Relaxed structures from a DFT study of these cases:
- an O vacancy with added F near the interface of GeO2 on Ge(001)
- an O vacancy near the interface of GeO2 on Ge(001)

They can include metastable forms and reference structures, such as a clean host or a free molecule. Learned potentials proposed many of the starting structures, and made any amorphous part.

A periodic cell (FGe124H6O62, charge -1), relaxed in r2SCAN:
193
Lattice="11.3532 0 0 0 11.3532 0 0.4811 -0.3806 28.5721" pbc="T T T"
O 5.025 4.748 0.098
H 4.299 9.283 0.053
O 5.764 0.552 0.531
O 3.15 2.796 0.799
O 8.575 8.216 0.766
H 11.112 5.401 0.99
Ge 7.178 1.341 1.302
Ge 2.024 7.423 1.329
Ge 9.752 9.457 1.322
Ge 1.961 1.626 1.441
Ge 4.268 3.987 1.512
Ge 10.163 4.342 1.548
Ge 3.852 9.16 1.493
Ge 7.447 7.103 1.642
Ge 8.585 11.17 2.644
Ge 2.945 5.602 2.75
Ge 0.178 8.381 2.675
Ge 3.04 11.162 2.713
Ge 0.173 2.728 2.752
Ge 5.897 2.753 2.836
Ge 5.732 8.339 2.845
Ge 8.724 5.585 3.026
Ge 10.065 1.239 4.08
Ge 4.48 1.224 4.171
Ge 1.549 4.169 4.195
Ge 7.184 9.834 4.174
Ge 1.517 9.862 4.153
Ge 7.253 4.141 4.308
Ge 4.405 6.882 4.265
Ge 10.207 7.022 4.276
Ge 3.018 2.699 5.539
Ge 8.71 2.667 5.59
Ge 2.969 8.399 5.561
Ge 8.677 8.436 5.578
Ge 0.107 11.236 5.589
Ge 5.816 5.52 5.708
Ge 0.202 5.559 5.687
Ge 5.852 11.226 5.665
Ge 1.568 1.306 6.973
Ge 7.294 1.285 7.048
Ge 10.105 4.107 7.028
Ge 7.277 6.994 7.014
Ge 4.402 9.786 7.018
Ge 10.075 9.823 7.045
Ge 4.401 4.076 7.061
Ge 1.625 6.989 7.055
Ge 0.184 2.709 8.443
Ge 8.681 5.55 8.413
Ge 0.17 8.388 8.433
Ge 5.848 8.386 8.445
Ge 2.982 11.231 8.397
Ge 5.856 2.684 8.452
Ge 3.017 5.544 8.466
Ge 8.682 11.23 8.486
Ge 4.41 1.267 9.836
Ge 7.27 4.14 9.838
Ge 10.111 6.952 9.835
Ge 1.598 9.809 9.843
Ge 10.127 1.292 9.881
Ge 1.593 4.127 9.875
Ge 4.458 6.95 9.88
Ge 7.255 9.803 9.889
Ge 0.198 -0.141 11.278
Ge 3.033 2.701 11.272
Ge 8.7 2.748 11.254
Ge 5.867 5.516 11.296
Ge 11.517 5.545 11.267
Ge 3.039 8.404 11.262
Ge 8.709 8.368 11.263
Ge 5.779 11.196 11.275
Ge 7.202 1.339 12.59
Ge 1.603 6.977 12.64
Ge 1.655 1.246 12.687
Ge 4.434 4.11 12.736
Ge 10.12 4.134 12.718
Ge 7.291 6.951 12.675
Ge 10.145 9.779 12.691
Ge 4.414 9.791 12.777
Ge 8.622 -0.09 13.918
Ge 11.587 2.664 14.048
Ge 3.027 5.605 14.081
Ge 8.701 5.578 14.126
Ge 5.85 8.301 14.114
Ge 0.286 8.396 14.132
Ge 5.842 2.658 14.164
Ge 2.936 11.152 14.234
Ge 10.116 1.19 15.346
Ge 1.623 4.124 15.448
Ge 7.316 9.811 15.373
Ge 7.299 4.124 15.533
Ge 10.189 6.972 15.515
Ge 4.473 1.145 15.62
Ge 4.248 7.126 15.612
Ge 1.715 9.61 15.812
Ge 9.194 8.912 16.644
Ge 9.001 2.845 16.744
Ge 5.556 5.394 16.703
Ge 11.025 10.717 16.679
Ge 3.274 2.938 16.84
Ge 11.355 5.286 16.846
Ge 5.866 10.94 16.945
O 4.538 4.087 17.331
O 10.11 4.097 17.297
Ge 2.574 7.789 17.593
H 6.699 0.43 17.92
H 0.566 5.735 18.186
O 8.42 8.535 18.236
O 11.055 0.251 18.257
O 8.521 2.138 18.316
F 5.998 6.184 18.255
Ge 4.381 9.483 18.32
O 2.486 2.549 18.401
O 3.833 11.01 19.154
O 2.148 7.17 19.402
O 7.043 4.103 19.587
Ge 8.441 3.036 19.795
O 10.589 7.486 19.814
Ge 9.169 8.514 19.8
O 5.374 8.824 19.766
O 1.066 9.678 19.753
Ge 11.154 10.877 19.822
Ge 2.789 3.043 20.038
O 9.908 3.908 20.144
O 4.062 4.254 20.09
Ge 0.893 7.996 20.221
O 9.643 10.121 20.325
Ge 5.69 4.449 20.638
O 1.4 3.837 20.727
Ge 6.21 7.73 20.747
Ge 4.065 0.193 20.771
O 11.64 0.775 20.925
O 7.931 7.897 20.888
O 3.157 1.653 21.041
O 8.145 1.917 21.112
O 5.735 0.525 21.239
O 5.808 6.104 21.245
Ge 11.141 3.89 21.372
O 3.553 10.218 21.822
Ge 6.634 1.834 21.981
O 5.888 3.414 22.043
O 1.049 7.937 21.971
O 10.971 5.427 22.154
O 5.693 8.275 22.523
Ge 11.347 1.069 22.617
O 10.782 2.72 22.621
Ge 11.682 6.748 23.004
Ge 4.405 9.501 23.131
O 10.204 -0.091 23.206
O 1.408 0.959 23.649
O 6.999 1.493 23.647
O 3.457 2.894 23.656
O 7.627 6.206 23.814
Ge 6.06 6.974 23.827
O 10.28 7.484 23.775
O 4.564 6.06 24.002
H 3.908 3.649 24.05
O 1.607 6.251 24.115
O 3.271 8.584 24.06
O 5.104 10.74 24.107
O 7.976 10.337 24.537
Ge 6.624 0.087 24.587
Ge 2.15 2.231 24.591
Ge 3.129 6.937 24.637
Ge 9.146 6.582 24.744
Ge 9.586 -0.322 24.833
O 0.99 3.492 24.908
O 6.013 8.17 25.105
O 10.016 5.135 25.181
H 9.558 0.956 25.649
O 10.425 9.716 25.595
O 2.832 1.508 26.029
Ge 11.271 4.25 26.036
O 8.64 7.524 26.129
O 6.437 0.652 26.231
O 3.12 6.81 26.375
O 1.659 10.2 26.425
Ge 6.993 7.957 26.544
O 10.422 2.955 26.862
O 11.805 7.711 26.937
Ge 11.514 9.429 26.904
Ge 2.64 0.131 27.066
O 0.92 5.085 27.21
O 6.272 6.555 27.281
O 6.852 9.433 27.445
O 4.187 10.725 27.378
Ge 1.739 6.633 27.493
Ge 5.915 10.936 27.505
O 8.128 4.36 27.624
Ge 9.335 3.212 28.234
Ge 6.93 5.382 28.435
O 10.821 9.915 28.434
O 1.779 0.601 28.506
O 8.554 1.648 28.499

A periodic cell (FGe124H6O62, charge +1), relaxed in HSE06:
193
Lattice="11.3532 0 0 0 11.3532 0 0.4811 -0.3806 28.5721" pbc="T T T"
O 4.956 4.851 0.122
H 4.261 9.343 0.079
O 5.782 0.533 0.545
O 3.118 2.815 0.843
O 8.539 8.236 0.792
H 11.113 5.426 1.024
Ge 7.171 1.344 1.319
Ge 2.003 7.432 1.32
Ge 9.729 9.464 1.324
Ge 1.94 1.638 1.475
Ge 4.236 4.021 1.513
Ge 10.145 4.362 1.545
Ge 3.818 9.182 1.519
Ge 7.408 7.116 1.641
Ge 0.145 8.378 2.672
Ge 8.559 11.172 2.662
Ge 0.131 2.736 2.761
Ge 5.862 2.764 2.827
Ge 2.901 5.616 2.761
Ge 3.001 11.172 2.756
Ge 5.692 8.343 2.863
Ge 8.683 5.589 3.023
Ge 10.022 1.247 4.095
Ge 4.446 1.244 4.182
Ge 1.5 4.18 4.203
Ge 7.141 9.843 4.182
Ge 1.466 9.857 4.169
Ge 7.207 4.149 4.31
Ge 4.35 6.894 4.282
Ge 10.161 7.029 4.276
Ge 2.966 2.707 5.544
Ge 8.653 2.67 5.6
Ge 2.907 8.4 5.587
Ge 8.623 8.437 5.581
Ge 11.405 11.235 5.601
Ge 5.759 5.52 5.711
Ge 0.142 5.561 5.691
Ge 5.805 11.234 5.673
Ge 1.511 1.31 6.973
Ge 10.041 4.115 7.035
Ge 7.213 7 7.013
Ge 4.344 9.799 7.024
Ge 7.234 1.292 7.066
Ge 4.34 4.081 7.071
Ge 1.55 6.982 7.079
Ge 10.009 9.827 7.055
Ge 11.468 2.704 8.441
Ge 8.603 5.553 8.416
Ge 5.778 8.386 8.443
Ge 2.913 11.235 8.4
Ge 5.786 2.688 8.467
Ge 2.948 5.536 8.483
Ge 11.437 8.386 8.452
Ge 8.617 11.23 8.502
Ge 4.327 1.273 9.847
Ge 7.194 4.15 9.849
Ge 1.526 9.808 9.839
Ge 10.059 1.299 9.89
Ge 1.511 4.112 9.887
Ge 4.384 6.956 9.883
Ge 10.006 6.954 9.858
Ge 7.175 9.801 9.891
Ge 2.943 2.689 11.298
Ge 8.627 2.758 11.256
Ge 5.775 5.52 11.305
Ge 11.422 5.535 11.267
Ge 2.95 8.397 11.261
Ge 8.594 8.366 11.296
Ge 5.705 11.201 11.272
Ge 11.478 11.2 11.275
Ge 7.12 1.351 12.573
Ge 1.503 6.973 12.632
Ge 1.555 1.226 12.714
Ge 4.335 4.123 12.74
Ge 10.034 4.14 12.734
Ge 7.169 6.943 12.726
Ge 10.057 9.783 12.68
Ge 4.322 9.793 12.758
Ge 8.545 -0.076 13.89
Ge 5.749 2.668 14.131
Ge 11.49 2.659 14.068
Ge 2.864 5.568 14.092
Ge 11.504 8.355 14.119
Ge 2.915 -0.177 14.245
Ge 8.621 5.586 14.155
Ge 5.725 8.344 14.154
Ge 7.262 9.823 15.35
Ge 9.989 1.216 15.351
Ge 1.516 4.082 15.506
Ge 7.196 4.11 15.5
Ge 4.413 1.19 15.635
Ge 4.177 7.013 15.601
Ge 10.106 6.963 15.577
Ge 1.488 9.732 15.709
Ge 5.511 5.353 16.742
Ge 9.109 8.931 16.651
Ge 10.861 10.773 16.722
Ge 8.855 2.843 16.753
Ge 3.205 2.937 16.891
Ge 11.246 5.246 16.9
Ge 5.955 11.104 16.906
O 9.915 4.143 17.25
Ge 2.867 8.359 17.307
O 4.472 4.08 17.356
H 6.811 0.623 17.827
F 6.005 6.21 18.21
O 11.008 0.268 18.294
O 8.405 2.158 18.33
H 0.438 5.587 18.27
O 8.328 8.72 18.257
Ge 4.604 9.741 18.42
O 2.505 2.532 18.47
O 1.978 7.367 18.559
O 3.932 -0.202 19.264
O 10.573 7.539 19.515
O 7.089 4.19 19.642
O 1.133 9.686 19.629
Ge 8.441 3.07 19.807
Ge 0.906 7.972 19.814
Ge 9.174 8.576 19.759
O 5.365 8.805 19.766
Ge 11.232 10.882 19.842
Ge 2.829 3.108 20.078
O 9.986 3.82 20.053
O 4.115 4.296 20.094
O 9.76 10.095 20.384
O 1.428 3.93 20.69
Ge 5.726 4.519 20.681
Ge 6.257 7.803 20.8
Ge 4.113 0.315 20.902
O 7.978 7.942 20.864
O 0.469 0.699 20.957
O 3.193 1.761 21.127
O 8.164 2 21.155
O 5.811 6.185 21.224
O 5.78 0.643 21.315
Ge 11.165 3.865 21.329
O 1.242 7.567 21.479
O 3.628 10.293 21.877
Ge 6.683 1.94 22.066
O 5.928 3.51 22.088
O 10.904 5.374 22.126
O 5.757 8.349 22.527
Ge 11.48 1.057 22.631
O 10.855 2.675 22.552
Ge 0.421 6.713 22.773
O 10.348 -0.102 23.217
Ge 4.475 9.56 23.184
O 10.435 7.526 23.599
O 1.532 1.023 23.659
O 7.025 1.603 23.724
O 7.728 6.322 23.711
O 3.521 2.988 23.785
Ge 6.143 7.025 23.824
O 1.712 6.293 23.879
O 4.656 6.113 23.972
O 3.334 8.607 24.048
O 5.191 10.8 24.126
H 4.047 3.632 24.266
O 8.05 10.44 24.497
Ge 6.695 0.163 24.629
Ge 9.269 6.683 24.617
Ge 3.18 6.94 24.564
Ge 2.197 2.291 24.662
Ge 9.672 -0.277 24.825
O 0.973 3.499 24.914
O 10.076 5.234 25.133
O 6.089 8.217 25.087
H 9.666 1.02 25.61
O 10.457 9.755 25.617
Ge 11.255 4.288 26.02
O 8.724 7.609 25.998
O 2.821 1.565 26.113
O 6.505 0.665 26.28
O 3.092 6.746 26.285
O 1.675 10.245 26.439
Ge 7.093 7.989 26.507
O 10.368 3.016 26.831
O 0.502 7.747 26.925
Ge 11.546 9.455 26.918
Ge 2.67 0.149 27.098
O 0.894 5.11 27.204
O 6.385 6.567 27.202
O 4.226 10.744 27.343
O 6.886 9.434 27.437
Ge 1.753 6.633 27.457
Ge 5.948 10.929 27.518
O 8.068 4.32 27.672
Ge 9.321 3.218 28.235
Ge 6.906 5.405 28.422
O 10.836 9.9 28.45
O 1.813 0.564 28.55
O 8.591 1.646 28.553

A periodic cell (FGe124H6O62, net moment 1 μB), relaxed in HSE06:
193
Lattice="11.3532 0 0 0 11.3532 0 0.4811 -0.3806 28.5721" pbc="T T T"
O 1.294 0.964 -0.001
O 4.969 4.829 0.139
H 4.287 9.312 0.084
O 5.87 0.394 0.514
O 8.554 8.244 0.808
O 3.125 2.799 0.862
H 11.13 5.402 1.017
Ge 7.19 1.302 1.289
Ge 2.023 7.412 1.312
Ge 9.746 9.467 1.333
Ge 1.937 1.631 1.49
Ge 4.249 4.004 1.527
Ge 10.152 4.348 1.538
Ge 3.829 9.168 1.519
Ge 7.405 7.113 1.603
Ge 0.166 8.364 2.665
Ge 8.581 11.169 2.676
Ge 0.139 2.737 2.778
Ge 5.878 2.725 2.808
Ge 2.919 5.607 2.771
Ge 3.007 11.157 2.754
Ge 5.707 8.334 2.862
Ge 8.68 5.585 2.998
Ge 10.039 1.242 4.112
Ge 4.456 1.228 4.182
Ge 1.515 4.177 4.214
Ge 1.48 9.84 4.172
Ge 7.155 9.834 4.186
Ge 7.222 4.126 4.29
Ge 4.371 6.885 4.289
Ge 10.164 7.017 4.262
Ge 2.984 2.698 5.55
Ge 8.666 2.667 5.607
Ge 2.926 8.391 5.596
Ge 8.64 8.428 5.583
Ge 11.426 11.223 5.608
Ge 5.783 5.5 5.705
Ge 0.15 5.561 5.694
Ge 5.818 11.224 5.679
Ge 1.531 1.3 6.983
Ge 10.056 4.11 7.044
Ge 7.234 6.982 7.013
Ge 4.361 9.791 7.036
Ge 7.248 1.286 7.072
Ge 4.362 4.073 7.077
Ge 1.563 6.977 7.086
Ge 10.027 9.817 7.062
Ge 11.488 2.699 8.447
Ge 8.627 5.55 8.432
Ge 5.799 8.371 8.445
Ge 2.934 11.23 8.418
Ge 5.805 2.682 8.483
Ge 2.97 5.53 8.488
Ge 11.458 8.383 8.467
Ge 8.636 11.225 8.507
Ge 4.349 1.267 9.869
Ge 10.078 1.294 9.898
Ge 1.536 4.105 9.893
Ge 7.215 4.148 9.866
Ge 4.402 6.953 9.895
Ge 10.033 6.95 9.88
Ge 1.546 9.805 9.86
Ge 7.198 9.785 9.891
Ge 11.498 -0.151 11.294
Ge 2.962 2.691 11.318
Ge 8.652 2.754 11.272
Ge 5.795 5.522 11.321
Ge 11.465 5.534 11.285
Ge 2.974 8.395 11.284
Ge 8.618 8.366 11.312
Ge 5.728 11.177 11.28
Ge 7.143 1.329 12.572
Ge 1.574 1.226 12.738
Ge 10.073 4.136 12.743
Ge 1.544 6.968 12.671
Ge 7.189 6.952 12.742
Ge 10.08 9.785 12.705
Ge 4.352 4.131 12.76
Ge 4.347 9.785 12.791
Ge 8.57 -0.07 13.917
Ge 5.758 2.643 14.112
Ge 11.519 2.661 14.103
Ge 8.655 5.586 14.144
Ge 11.536 8.36 14.142
Ge 2.925 5.588 14.153
Ge 5.745 8.332 14.199
Ge 2.932 -0.177 14.273
Ge 10.011 1.219 15.39
Ge 7.202 4.102 15.433
Ge 7.27 9.838 15.373
Ge 1.555 4.095 15.537
Ge 10.12 6.971 15.582
Ge 4.425 1.209 15.655
Ge 4.28 6.974 15.713
Ge 1.529 9.719 15.751
Ge 8.841 2.875 16.738
Ge 9.123 8.94 16.661
Ge 10.887 10.767 16.746
Ge 3.259 2.979 16.937
Ge 11.26 5.256 16.906
Ge 5.703 5.354 16.908
Ge 5.952 11.122 16.929
O 9.918 4.163 17.235
O 4.57 4.069 17.37
Ge 2.928 8.361 17.366
H 6.831 0.659 17.81
O 10.986 0.267 18.321
O 8.301 2.285 18.328
H 0.435 5.593 18.283
O 8.334 8.729 18.254
O 2.553 2.658 18.53
Ge 4.597 9.84 18.51
O 1.987 7.365 18.582
F 5.808 6.796 19.23
O 3.838 -0.087 19.263
O 10.55 7.535 19.516
O 1.115 9.672 19.618
Ge 8.428 3.151 19.827
O 7.115 4.339 19.794
Ge 0.884 7.96 19.819
Ge 9.141 8.565 19.783
Ge 11.221 10.867 19.865
O 10.025 3.802 20.035
O 5.429 9.222 19.959
Ge 2.888 3.211 20.145
O 4.175 4.414 20.229
O 9.753 10.079 20.409
Ge 6.184 7.799 20.641
O 1.458 4.005 20.736
O 7.918 7.943 20.843
Ge 4.087 0.362 20.92
Ge 5.772 4.581 20.891
O 0.489 0.666 20.983
O 8.161 2.033 21.138
O 3.224 1.847 21.172
O 5.77 0.663 21.3
Ge 11.181 3.877 21.335
O 1.213 7.557 21.485
O 5.959 6.198 21.628
O 3.552 10.401 21.939
Ge 6.706 1.906 22.081
O 10.868 5.371 22.135
O 5.949 3.47 22.21
O 5.651 8.371 22.416
O 10.871 2.67 22.541
Ge 11.485 1.049 22.648
Ge 11.724 6.722 22.784
Ge 4.457 9.541 23.143
O 10.339 -0.1 23.232
Ge 6.066 6.856 23.507
O 10.36 7.523 23.568
O 1.524 1.022 23.692
O 7.109 1.503 23.709
O 7.703 6.195 23.675
O 3.548 2.974 23.828
O 4.526 6.033 23.893
O 1.631 6.327 23.928
O 3.275 8.613 23.998
O 5.189 10.74 24.146
H 3.902 3.804 24.162
Ge 3.152 6.953 24.534
O 8.055 10.358 24.518
Ge 6.701 0.088 24.619
Ge 9.193 6.638 24.559
Ge 2.194 2.304 24.672
Ge 9.664 -0.329 24.834
O 0.981 3.526 24.899
O 6.014 8.023 24.868
O 10.075 5.24 25.123
H 9.641 0.954 25.643
O 10.478 9.709 25.609
O 8.639 7.563 25.939
Ge 11.253 4.305 26.003
O 2.779 1.581 26.142
O 6.5 0.624 26.264
O 3.076 6.791 26.269
Ge 6.959 7.882 26.315
O 1.668 10.237 26.474
O 10.382 3.021 26.821
Ge 11.535 9.45 26.941
O 0.479 7.745 27.03
Ge 2.64 0.165 27.12
O 6.305 6.494 27.137
O 0.902 5.107 27.198
O 6.723 9.319 27.268
O 4.193 10.79 27.423
Ge 1.764 6.627 27.45
Ge 5.93 10.87 27.478
O 8.074 4.309 27.67
Ge 9.33 3.209 28.221
Ge 6.893 5.405 28.375
O 8.602 1.633 28.536
O 10.805 9.93 28.456

A periodic cell (FGe124H6O62, charge -1), relaxed in HSE06:
193
Lattice="11.3532 0 0 0 11.3532 0 0.4811 -0.3806 28.5721" pbc="T T T"
O 4.975 4.841 0.125
H 4.301 9.292 0.076
O 5.904 0.372 0.514
O 3.133 2.81 0.847
O 8.557 8.253 0.802
H 11.128 5.413 1.009
Ge 7.207 1.303 1.29
Ge 2.033 7.416 1.316
Ge 9.751 9.472 1.33
Ge 1.941 1.645 1.478
Ge 4.26 4.013 1.515
Ge 10.158 4.356 1.54
Ge 3.838 9.172 1.512
Ge 7.407 7.121 1.593
Ge 0.174 8.371 2.66
Ge 3.014 11.168 2.738
Ge 8.598 11.177 2.677
Ge 0.151 2.749 2.777
Ge 5.888 2.733 2.797
Ge 2.933 5.613 2.769
Ge 5.715 8.343 2.858
Ge 8.683 5.596 2.992
Ge 10.054 1.252 4.111
Ge 4.464 1.238 4.17
Ge 1.529 4.188 4.213
Ge 7.167 9.842 4.181
Ge 1.491 9.851 4.163
Ge 7.23 4.132 4.283
Ge 4.383 6.894 4.285
Ge 10.171 7.027 4.256
Ge 2.998 2.709 5.547
Ge 8.678 2.678 5.603
Ge 2.938 8.402 5.589
Ge 8.652 8.439 5.58
Ge 11.442 11.233 5.604
Ge 5.797 5.509 5.698
Ge 0.161 5.573 5.688
Ge 5.829 11.236 5.67
Ge 1.546 1.311 6.978
Ge 10.07 4.121 7.038
Ge 7.247 6.991 7.007
Ge 4.374 9.802 7.029
Ge 7.259 1.297 7.066
Ge 4.378 4.086 7.072
Ge 1.574 6.99 7.08
Ge 10.041 9.828 7.057
Ge 2.951 -0.11 8.412
Ge 0.152 2.713 8.442
Ge 8.643 5.563 8.426
Ge 5.815 8.384 8.437
Ge 5.821 2.695 8.48
Ge 2.984 5.546 8.482
Ge 11.471 8.396 8.466
Ge 8.649 11.237 8.5
Ge 4.362 1.282 9.865
Ge 10.094 1.307 9.89
Ge 1.555 4.12 9.888
Ge 7.234 4.162 9.863
Ge 4.417 6.971 9.889
Ge 10.047 6.961 9.876
Ge 1.563 9.82 9.854
Ge 7.213 9.798 9.886
Ge 11.517 -0.134 11.289
Ge 2.982 2.71 11.316
Ge 8.675 2.767 11.268
Ge 5.811 5.538 11.313
Ge 11.486 5.55 11.28
Ge 2.991 8.417 11.282
Ge 8.632 8.377 11.307
Ge 5.744 11.193 11.273
Ge 7.159 1.346 12.56
Ge 1.59 1.246 12.737
Ge 10.1 4.149 12.741
Ge 1.571 6.98 12.667
Ge 7.199 6.97 12.737
Ge 10.102 9.795 12.695
Ge 4.373 4.147 12.757
Ge 4.364 9.806 12.793
Ge 8.59 -0.057 13.896
Ge 5.814 2.689 14.106
Ge 11.543 2.676 14.119
Ge 8.647 5.57 14.124
Ge 11.568 8.379 14.136
Ge 2.973 5.629 14.154
Ge 5.727 8.322 14.201
Ge 2.952 -0.144 14.278
Ge 7.27 9.847 15.329
Ge 9.999 1.245 15.388
Ge 1.608 4.122 15.529
Ge 7.122 4.223 15.474
Ge 10.125 6.969 15.529
Ge 4.453 1.269 15.636
Ge 4.4 6.872 15.762
Ge 1.56 9.737 15.763
Ge 9.124 8.933 16.603
Ge 8.802 2.941 16.682
Ge 10.876 10.768 16.719
Ge 5.968 -0.2 16.882
Ge 11.276 5.269 16.866
Ge 3.337 3.055 16.963
O 9.985 4.124 17.217
Ge 5.862 5.448 17.267
Ge 2.983 8.332 17.333
O 4.616 4.116 17.476
H 6.867 0.669 17.764
H 0.434 5.636 18.243
O 8.328 8.68 18.19
O 10.9 0.235 18.319
O 8.264 2.344 18.287
O 2.569 2.674 18.529
Ge 4.639 9.861 18.473
O 1.979 7.406 18.569
O 3.836 -0.095 19.245
O 10.537 7.515 19.519
F 5.16 6.874 19.559
Ge 9.092 8.511 19.734
O 1.058 9.689 19.674
Ge 8.382 3.152 19.809
Ge 0.869 7.967 19.805
O 7.052 4.321 19.854
O 5.632 9.35 19.875
Ge 11.121 10.845 19.864
O 9.966 3.827 20.053
Ge 2.856 3.182 20.163
O 4.133 4.374 20.381
O 9.661 10.028 20.401
O 1.41 3.962 20.744
O 7.855 7.811 20.74
Ge 6.103 7.852 20.661
Ge 4.062 0.339 20.903
O 11.704 0.68 20.97
Ge 5.744 4.552 20.994
O 8.136 1.99 21.093
O 3.147 1.788 21.171
O 5.73 0.649 21.334
Ge 11.134 3.872 21.338
O 1.211 7.536 21.47
O 6.036 6.154 21.715
O 3.538 10.359 21.912
Ge 6.714 1.866 22.084
O 10.853 5.363 22.158
O 5.971 3.425 22.296
O 5.602 8.352 22.391
Ge 11.397 1.05 22.641
O 10.813 2.682 22.565
Ge 11.73 6.714 22.775
Ge 4.431 9.527 23.137
O 10.249 -0.091 23.239
Ge 6.088 6.792 23.502
O 10.38 7.518 23.585
O 1.443 0.991 23.681
O 7.173 1.418 23.689
O 7.732 6.154 23.741
O 3.521 2.914 23.79
O 4.532 6.007 23.924
O 1.639 6.309 23.921
O 3.269 8.597 24.013
H 3.876 3.743 24.126
O 5.177 10.717 24.143
Ge 3.155 6.932 24.538
Ge 6.697 0.044 24.622
Ge 2.164 2.259 24.64
Ge 9.222 6.633 24.584
O 8.041 10.294 24.589
O 6.045 8.012 24.821
O 0.993 3.513 24.903
Ge 9.644 10.996 24.86
O 10.104 5.246 25.17
O 10.54 9.702 25.578
H 9.614 0.91 25.694
Ge 11.279 4.29 26.019
O 8.665 7.582 25.952
O 2.771 1.523 26.095
O 6.477 0.616 26.254
O 3.076 6.792 26.275
Ge 6.972 7.881 26.285
O 1.71 10.167 26.527
O 10.401 3.008 26.832
Ge 11.544 9.418 26.945
O 0.463 7.71 27.049
Ge 2.636 0.149 27.128
O 6.322 6.485 27.101
O 0.943 5.078 27.212
O 6.696 9.306 27.246
Ge 1.775 6.615 27.463
O 4.195 10.813 27.476
Ge 5.932 10.866 27.483
O 8.085 4.306 27.667
Ge 9.341 3.209 28.224
Ge 6.903 5.412 28.358
O 10.793 9.927 28.438
O 8.609 1.633 28.528
O 1.759 0.619 28.555
